DFT results

Within HSE, Ni4GeSi in P4/mmm is found to have a volume of 12.6 Å^3/atom.